Formula, Method, Remark, Result
MoF5* → MoF4* + F* on Mo(110), harmonic transition-state theory on r²SCAN+rVV10//rev-vdW-DF2, the same calculation in rev-vdW-DF2 missed its lab check on barriers; it probably has a faster way to split, "log10 of the forward rate constant in s⁻¹ at 200 °C 11.4; log10 of the forward rate constant in s⁻¹ at 300 °C 11.6; log10 of the forward rate constant in s⁻¹ at 400 °C 11.7; log10 of the reverse rate constant in s⁻¹ at 300 °C, per site at unit coverages 6.1; log10 of the probability of reaction per surface impingement from the gas at 300 °C 0.0"
surface step CH2C(CH)O* + O* → CHC(CH)O* + OH* on the (10-15) face of ruthenium, harmonic transition-state theory on optB88-vdW//rev-vdW-DF2, the same calculation in rev-vdW-DF2 missed its lab check on barriers, "log10 of the forward rate constant in s⁻¹ at 200 °C, per site at unit coverages -3.8; log10 of the forward rate constant in s⁻¹ at 300 °C, per site at unit coverages -0.8; log10 of the forward rate constant in s⁻¹ at 400 °C, per site at unit coverages 1.3; log10 of the reverse rate constant in s⁻¹ at 300 °C, per site at unit coverages 2.5"